Simulation summary

## CaAu in Cmcm
r²SCAN results
energy width ΔE of the hyperbolic window: 0.00 eV
mean imaginary part of the interband dielectric function from 800 to 2500 nm: 25

## Nb3Ni in Cmmm
r²SCAN results
energy width ΔE of the hyperbolic window: 0.00 eV
mean imaginary part of the interband dielectric function from 800 to 2500 nm: 62

## AgAu7In2Sn2 in I4/mmm
r²SCAN results
energy width ΔE of the hyperbolic window: 0.00 eV
mean imaginary part of the interband dielectric function from 800 to 2500 nm: 63

## WNi₄Ru in Cmmm
r²SCAN results
energy width ΔE of the hyperbolic window: 0.00 eV
mean imaginary part of the interband dielectric function from 800 to 2500 nm: 66